With DFT-HSE06, we obtain for Zr4Al7B in P-6m2, #187 (remark: doubtful: the cell and its end members may not have kept one structure) an energy relative to the composition-weighted average of ZrB2 and ZrAl2 in their P6/mmm forms of 162.3 meV per atom.